Sc3Ni (Immm) was studied in HSE12s, where its calculated electronic band gap equals 0.00 eV.

Within DFT-PBEsol, MgScV2N (P4/mmm) is found to have a volume of 13.9 Å^3/atom.